Computed values

When hole-type charge carriers in BGa3N4 (space group Cm) is calculated with r2SCAN + spin-orbit coupling, the highest power factor over relaxation time (300 K) is 5.8 ×10¹⁰ W/(m K² s), the highest power factor over relaxation time (600 K) is 24 ×10¹⁰ W/(m K² s) and the highest power factor over relaxation time (900 K) is 49 ×10¹⁰ W/(m K² s).
We ran r2SCAN on BaGeMg (space group P4/nmm) and found that its rms displacement along one axis at 298 K (Ba) is 0.110 Å, its rms displacement along one axis at 298 K (Mg) is 0.106 Å and its rms displacement along one axis at 298 K (Ge) is 0.099 Å.